Calculated properties

DFT (PBEsol) gives selenospinel Rh2CuSe4 (ε_biax = +1% in the (110) plane) a volume of 19 Å³/atom. PW91 gives Ti4CN3 (space group Pmmm) (+4.5% biaxial strain in the (001) plane) a calculated band gap of 0.0 eV.